Calculated properties

a Σ9(221) grain boundary in Rh with C in hole 1 and O in hole 2 and S in hole 3 / r²SCAN / excess volume 1.43 Å / specific resistance 0.933 fΩ m²